Within r2SCAN+rVV10, MoO3·2H2O (space group P21) is found to have a computed energy band gap of 2.58 eV.
Within DFT (r2SCAN), Rb$_{2}$LiVO$_{4}$ (space group Cmc2$_{1}$) is found to have a D$_{calc}$ of 3.61 g/cm3, a decomposition energy ΔE$_{d}$ (compound minus competing phases) of -21 meV atom⁻¹ and a cohesive energy per atom of 4.83 eV per atom.